Simulation summary

a collision-limit estimate on PBE0-D3(BJ) run on gas-phase reaction ZnCl(OiPr) → Zn(OiPr) + Cl (remark: not checked against measurements) finished: log10 of an upper bound on the high-pressure rate constant in s⁻¹ (200 °C) = -30.8, log10 of an upper bound on the high-pressure rate constant in s⁻¹ (300 °C) = -22.5, log10 of an upper bound on the high-pressure rate constant in s⁻¹ (400 °C) = -16.6
a collision-limit estimate on ωB97M-V//PBE0-D3(BJ) run on gas-phase reaction Nb(NtBu)(NEtMe)3 → Nb(NtBu)(NEtMe)2 + NEtMe (remark: not checked against measurements) finished: log10 of an upper bound on the high-pressure rate constant in s⁻¹ (200 °C) = -17.5, log10 of an upper bound on the high-pressure rate constant in s⁻¹ (300 °C) = -10.8, log10 of an upper bound on the high-pressure rate constant in s⁻¹ (400 °C) = -6.1
a collision-limit estimate on ωB97M(2)//PBE0-D3(BJ) run on gas-phase reaction TaCl4(NH2) → TaCl3(NH2) + Cl (remark: not checked against measurements) finished: log10 of an upper bound on the high-pressure rate constant in s⁻¹ (200 °C) = -24.3, log10 of an upper bound on the high-pressure rate constant in s⁻¹ (300 °C) = -17.0, log10 of an upper bound on the high-pressure rate constant in s⁻¹ (400 °C) = -11.8
a collision-limit estimate on PBE0-D3(BJ) run on gas-phase reaction WOF4 → WOF3 + F (remark: not checked against measurements) finished: log10 of an upper bound on the high-pressure rate constant in s⁻¹ (200 °C) = -39.5, log10 of an upper bound on the high-pressure rate constant in s⁻¹ (300 °C) = -29.4, log10 of an upper bound on the high-pressure rate constant in s⁻¹ (400 °C) = -22.3
a collision-limit estimate on ωB97M-V//PBE0-D3(BJ) run on gas-phase reaction RhF → Rh + F (remark: not checked against measurements; spin-orbit coupling is treated only roughly; spin-contaminated; a ground state's spin is unsure; the program warned about an electronic state) finished: log10 of an upper bound on the high-pressure rate constant in s⁻¹ (200 °C) = -30.1, log10 of an upper bound on the high-pressure rate constant in s⁻¹ (300 °C) = -22.2, log10 of an upper bound on the high-pressure rate constant in s⁻¹ (400 °C) = -16.7
a collision-limit estimate on ωB97M-V//PBE0-D3(BJ) run on gas-phase reaction Sn(NMe2)(OH)3 → Sn(NMe2)(OH)2 + OH (remark: not checked against measurements; unsure, as CCSD(T) disagrees) finished: log10 of an upper bound on the high-pressure rate constant in s⁻¹ (200 °C) = -21.5, log10 of an upper bound on the high-pressure rate constant in s⁻¹ (300 °C) = -14.6, log10 of an upper bound on the high-pressure rate constant in s⁻¹ (400 °C) = -9.7
a collision-limit estimate on ωB97M-V//PBE0-D3(BJ) run on gas-phase reaction Li(OEt) → Li + OEt (remark: not checked against measurements) finished: log10 of an upper bound on the high-pressure rate constant in s⁻¹ (200 °C) = -24.4, log10 of an upper bound on the high-pressure rate constant in s⁻¹ (300 °C) = -17.2, log10 of an upper bound on the high-pressure rate constant in s⁻¹ (400 °C) = -12.2
a collision-limit estimate on ωB97M-V//PBE0-D3(BJ) run on gas-phase reaction [Sn(NEtMe)2]2 → 2 Sn(NEtMe)2 (remark: not checked against measurements) finished: log10 of an upper bound on the high-pressure rate constant in s⁻¹ (200 °C) = 5.3, log10 of an upper bound on the high-pressure rate constant in s⁻¹ (300 °C) = 7.8, log10 of an upper bound on the high-pressure rate constant in s⁻¹ (400 °C) = 9.6